First-principles data

Task: estimate the HSE06 result for tetragonal AlY₂LaN (P4/mmm) (remark: doubtful: it includes the strain energy of another functional's geometry).
Answer: formation energy referenced to the Pm3̄m phases of La₃AlN and Y₃AlN 38.00 meV per atom